* Se2Te (space group C2), gap: own, wavelength: 589, thickness: 500: r2SCAN with independent particles and r2SCAN+D4's gap, at long wavelengths independent-particle refractive index in the long-wavelength limit 3.93, long-wavelength birefringence in the independent-particle approximation 0.825
* BrCl3Pb (space group P-1), gap: HSE06, wavelength: 589, thickness: 500: r2SCAN+rVV10 with independent particles and HSE06's gap, at long wavelengths independent-particle refractive index in the long-wavelength limit 2.15, long-wavelength birefringence in the independent-particle approximation 0.656
* cubic perovskite CdCsF3, gap: HSE06, wavelength: 589, thickness: 500: r2SCAN with independent particles and HSE06's gap, at long wavelengths independent-particle refractive index in the long-wavelength limit 1.57, long-wavelength birefringence in the independent-particle approximation 0.000
* Br3In (space group C2/m), gap: G0W0, wavelength: 230, thickness: 500: r2SCAN+rVV10 with independent particles and G0W0's gap, at long wavelengths independent-particle refractive index in the long-wavelength limit 1.92, long-wavelength birefringence in the independent-particle approximation 0.022
* AlF6Lu (space group R-3), gap: HSE06, wavelength: 589, thickness: 500: r2SCAN with independent particles and HSE06's gap, at long wavelengths independent-particle refractive index in the long-wavelength limit 1.39, long-wavelength birefringence in the independent-particle approximation 0.000
* Nb2O5 (space group I41/amd), gap: G0W0, wavelength: 589, thickness: 500: r2SCAN with independent particles and G0W0's gap, at long wavelengths independent-particle refractive index in the long-wavelength limit 2.25, long-wavelength birefringence in the independent-particle approximation 0.170; vs measured: Nb2O5 (B, C2/c): refractive index = 2.64 (at 632.8 nm)
* K3SbSe3S (space group R3c), gap: HSE06, wavelength: 589, thickness: 500: r2SCAN+rVV10 with independent particles and HSE06's gap, at long wavelengths independent-particle refractive index in the long-wavelength limit 2.14, long-wavelength birefringence in the independent-particle approximation 0.068
* AcLuS3 (space group Pnma), gap: HSE06, wavelength: 589, thickness: 500: PBEsol with independent particles and HSE06's gap, at long wavelengths independent-particle refractive index in the long-wavelength limit 2.69, long-wavelength birefringence in the independent-particle approximation 0.037